First-principles data

When S3 Se3 Zr2 in Pm is calculated with r2SCAN+rVV10, the lowest optical vibration at Γ is 37 cm⁻¹, the highest vibration at Γ, with the longitudinal shift is 423 cm⁻¹ and the mean frequency of the polar vibrations is 117 cm⁻¹.